transition-state theory on rev-vdW-DF2//r²SCAN+rVV10 predicts that trimethylindium adsorbed on a full inhibitor layer of aniline (bound by aniline + OH* → C6H6N* + H2O; 4.2 per nm²) on amorphous HfO2 with 6.7 OH per nm² (1.19 nm² cell, gas at 10 Pa) (remark: not checked against measurements; one patch of a glass that a learned potential made; with estimated vibrations) has a log₁₀ of the equilibrium fractional surface coverage of the undissociated molecule at 250 °C, reactions excluded of -8.0.